Calculated properties

formula & space group & method & result \\
\hline
YPd₅S & P4/mmm & r2SCAN meta-GGA & Y 4d orbital occupancy per atom 1.9; occupied Y 4d band center relative to the Fermi level -3.17 eV; Pd 4d orbital occupancy per atom 9.3; occupied Pd 4d band center relative to the Fermi level -3.06 eV; S 3p orbital occupancy per atom 4.4; occupied S 3p band center relative to the Fermi level -5.88 eV \\
NiTe & R3̄m & r²SCAN+rVV10 & Ni 3d orbital occupancy per atom 8.9; occupied Ni 3d band center relative to the Fermi level -1.99 eV; Te 5s orbital occupancy per atom 1.8; occupied Te 5s band center relative to the Fermi level -11.87 eV; Te 5p orbital occupancy per atom 4.3; occupied Te 5p band center relative to the Fermi level -3.71 eV \\
Ba₄BiBr₃ & Cmmm & r²SCAN+rVV10 & Br 4p orbital occupancy per atom 5.7; occupied Br 4p band center relative to the Fermi level -6.21 eV \\
LaInTeO₆ & P312 & r2SCAN meta-GGA & O 2p orbital occupancy per atom 4.9; oxygen 2p band centre (filled states only, valence band top at zero) -1.91 eV \\
Nb4CoRu5 & C2/m & r2SCAN meta-GGA & Nb 4d orbital occupancy per atom 4.1; occupied Nb 4d band center relative to the Fermi level -3.22 eV; Co 3d orbital occupancy per atom 7.7; occupied Co 3d band center relative to the Fermi level -2.65 eV; Ru 4d orbital occupancy per atom 7.3; occupied Ru 4d band center relative to the Fermi level -3.02 eV \\
MoIr2Zn & P4/mmm & r2SCAN meta-GGA & Mo 4d orbital occupancy per atom 5.1; occupied Mo 4d band center relative to the Fermi level -3.12 eV; Ir 5d orbital occupancy per atom 8.1; occupied Ir 5d band center relative to the Fermi level -3.06 eV; Zn 3d orbital occupancy per atom 10; occupied Zn 3d band center relative to the Fermi level -7.19 eV \\
Sr3La(CN2)2F5 & Cm & r2SCAN meta-GGA & La 5d orbital occupancy per atom 1.1; lanthanum 5d band centre (filled states only, valence band top at zero) -4.25 eV; La 4f orbital occupancy per atom 0.2; lanthanum 4f band centre (filled states only, valence band top at zero) -3.20 eV; C 2p orbital occupancy per atom 1.9; carbon 2p band centre (filled states only, valence band top at zero) -4.31 eV \\
Ag₄SbTe & P4/mmm & r2SCAN meta-GGA & Te 5s orbital occupancy per atom 1.8; occupied Te 5s band center relative to the Fermi level -11.68 eV; Te 5p orbital occupancy per atom 4.8; occupied Te 5p band center relative to the Fermi level -3.11 eV \\
La₈IrCu₂ & C2/m & r2SCAN meta-GGA & La 5d orbital occupancy per atom 2.3; occupied La 5d band center relative to the Fermi level -1.39 eV; La 4f orbital occupancy per atom 0.1; occupied La 4f band center relative to the Fermi level -1.27 eV; Ir 5d orbital occupancy per atom 8.0; occupied Ir 5d band center relative to the Fermi level -2.61 eV \\
Sc₈FeBi₂ & Immm & r2SCAN meta-GGA & Bi 6p orbital occupancy per atom 4.0; occupied Bi 6p band center relative to the Fermi level -3.67 eV \\
Nb₃In & Pm3̄n & r2SCAN meta-GGA & Nb 4d orbital occupancy per atom 4.3; occupied Nb 4d band center relative to the Fermi level -1.75 eV; In 5s orbital occupancy per atom 1.0; occupied In 5s band center relative to the Fermi level -6.51 eV; In 5p orbital occupancy per atom 2.3; occupied In 5p band center relative to the Fermi level -2.61 eV \\
CoIr₃ & P6₃/mmc & r2SCAN meta-GGA & Co 3d orbital occupancy per atom 7.6; occupied Co 3d band center relative to the Fermi level -2.92 eV; Ir 5d orbital occupancy per atom 7.9; occupied Ir 5d band center relative to the Fermi level -3.75 eV \\
Y₂FeIn & P4/mmm & r2SCAN meta-GGA & Y 4d orbital occupancy per atom 2.2; occupied Y 4d band center relative to the Fermi level -1.67 eV; Fe 3d orbital occupancy per atom 6.7; occupied Fe 3d band center relative to the Fermi level -2.22 eV; In 5s orbital occupancy per atom 1.2; occupied In 5s band center relative to the Fermi level -5.70 eV \\
Ce2SnO2 & I4/mmm & r2SCAN meta-GGA & Ce 5d orbital occupancy per atom 1.5; occupied Ce 5d band center relative to the Fermi level -4.34 eV; Ce 4f orbital occupancy per atom 1.1; occupied Ce 4f band center relative to the Fermi level -1.03 eV; Sn 5s orbital occupancy per atom 1.5; occupied Sn 5s band center relative to the Fermi level -6.84 eV \\
Hf₂VFe₃ & R3̄m & r2SCAN meta-GGA & Hf 5d orbital occupancy per atom 3.2; occupied Hf 5d band center relative to the Fermi level -2.21 eV; V 3d orbital occupancy per atom 3.9; occupied V 3d band center relative to the Fermi level -2.02 eV; Fe 3d orbital occupancy per atom 6.7; occupied Fe 3d band center relative to the Fermi level -2.61 eV \\
Ti₃Nb₃Sn₂ & R32 & r2SCAN meta-GGA & Ti 3d orbital occupancy per atom 2.9; occupied Ti 3d band center relative to the Fermi level -1.40 eV; Nb 4d orbital occupancy per atom 4.4; occupied Nb 4d band center relative to the Fermi level -1.66 eV; Sn 5s orbital occupancy per atom 1.3; occupied Sn 5s band center relative to the Fermi level -8.33 eV \\
Y₂Ir₃PtGe₄ & P4̄m2 & r2SCAN meta-GGA & Y 4d orbital occupancy per atom 2.0; occupied Y 4d band center relative to the Fermi level -2.83 eV; Ir 5d orbital occupancy per atom 8.1; occupied Ir 5d band center relative to the Fermi level -3.22 eV; Pt 5d orbital occupancy per atom 8.9; occupied Pt 5d band center relative to the Fermi level -4.27 eV \\
SrGaGeH & P3m1 & r2SCAN meta-GGA & Ge 4p orbital occupancy per atom 3.4; germanium 4p band centre (filled states only, valence band top at zero) -2.06 eV; H 1s orbital occupancy per atom 1.3; hydrogen 1s band centre (filled states only, valence band top at zero) -4.80 eV \\
SrPt2InGe & P4/nmm & r2SCAN meta-GGA & Pt 5d orbital occupancy per atom 9.1; occupied Pt 5d band center relative to the Fermi level -3.47 eV; In 5s orbital occupancy per atom 1.2; occupied In 5s band center relative to the Fermi level -5.84 eV; In 5p orbital occupancy per atom 2.2; occupied In 5p band center relative to the Fermi level -3.30 eV \\
BaCuAlGe₂ & I4̄m2 & r2SCAN meta-GGA & Ge 4s orbital occupancy per atom 1.4; occupied Ge 4s band center relative to the Fermi level -9.01 eV; Ge 4p orbital occupancy per atom 3.4; occupied Ge 4p band center relative to the Fermi level -3.19 eV \\
Mn₃FeIr₄ & Pmmm & r2SCAN meta-GGA & Mn 3d orbital occupancy per atom 5.6; occupied Mn 3d band center relative to the Fermi level -3.21 eV; Fe 3d orbital occupancy per atom 6.5; occupied Fe 3d band center relative to the Fermi level -3.83 eV; Ir 5d orbital occupancy per atom 8.0; occupied Ir 5d band center relative to the Fermi level -3.44 eV \\
Y₃AgGa₁₂ & P4/mmm & r2SCAN meta-GGA & Ga 4p orbital occupancy per atom 1.9; occupied Ga 4p band center relative to the Fermi level -3.52 eV \\
Sr₆Zn₂N & P2₁/c & r2SCAN meta-GGA & Zn 3d orbital occupancy per atom 10; occupied Zn 3d band center relative to the Fermi level -7.15 eV; N 2p orbital occupancy per atom 4.9; occupied N 2p band center relative to the Fermi level -2.21 eV \\
Ti2TaZn & P4/mmm & r2SCAN meta-GGA & Ti 3d orbital occupancy per atom 3.0; occupied Ti 3d band center relative to the Fermi level -1.36 eV; Ta 5d orbital occupancy per atom 4.1; occupied Ta 5d band center relative to the Fermi level -1.77 eV; Zn 3d orbital occupancy per atom 9.9; occupied Zn 3d band center relative to the Fermi level -7.27 eV \\
Cs2PbTa6Cl18 & R-3 & r2SCAN meta-GGA & Cs 5p orbital occupancy per atom 6.0; cesium 5p band centre (filled states only, valence band top at zero) -8.68 eV; Pb 6s orbital occupancy per atom 2.0; lead 6s band centre (filled states only, valence band top at zero) -7.84 eV; Pb 6p orbital occupancy per atom 1.2; Ta 5d orbital occupancy per atom 3.5 \\
V₆O₅F₁₉ & P1 & r²SCAN+U+rVV10 & V 3d orbital occupancy per atom 2.7; vanadium 3d band centre (filled states only, valence band top at zero) -4.67 eV; O 2p orbital occupancy per atom 4.5; oxygen 2p band centre (filled states only, valence band top at zero) -3.38 eV; F 2p orbital occupancy per atom 5.4; fluorine 2p band centre (filled states only, valence band top at zero) -3.73 eV \\
Zr₃Pd₄Bi₄ & Pm & r2SCAN meta-GGA & Bi 6p orbital occupancy per atom 3.5; occupied Bi 6p band center relative to the Fermi level -3.16 eV \\
K₂TiI₄Cl₂ & C2/m & r²SCAN+rVV10 & K 3p orbital occupancy per atom 6.0; potassium 3p band centre (filled states only, valence band top at zero) -13.19 eV; Ti 3d orbital occupancy per atom 2.5; titanium 3d band centre (filled states only, valence band top at zero) -2.89 eV; I 5p orbital occupancy per atom 5.4; iodine 5p band centre (filled states only, valence band top at zero) -1.60 eV \\
SrLa5Au6 & Cmmm & r2SCAN meta-GGA & La 5d orbital occupancy per atom 2.3; occupied La 5d band center relative to the Fermi level -2.38 eV; La 4f orbital occupancy per atom 0.2; occupied La 4f band center relative to the Fermi level -2.12 eV; Au 5d orbital occupancy per atom 9.6; occupied Au 5d band center relative to the Fermi level -4.81 eV \\
CoB & Pnma & r2SCAN meta-GGA & Co 3d orbital occupancy per atom 7.9; occupied Co 3d band center relative to the Fermi level -2.34 eV; B 2p orbital occupancy per atom 2.6; occupied B 2p band center relative to the Fermi level -5.80 eV \\
YZr₄Co₅ & P4/mmm & r2SCAN meta-GGA & Y 4d orbital occupancy per atom 2.3; occupied Y 4d band center relative to the Fermi level -1.98 eV; Zr 4d orbital occupancy per atom 3.2; occupied Zr 4d band center relative to the Fermi level -2.37 eV; Co 3d orbital occupancy per atom 7.8; occupied Co 3d band center relative to the Fermi level -2.29 eV \\
LaAg2CuF8 & P-1 & r²SCAN+U & Ag 4d orbital occupancy per atom 9.6; occupied Ag 4d band center relative to the Fermi level -1.85 eV; La 5d orbital occupancy per atom 0.9; occupied La 5d band center relative to the Fermi level -4.51 eV; La 4f orbital occupancy per atom 0.2; occupied La 4f band center relative to the Fermi level -3.59 eV \\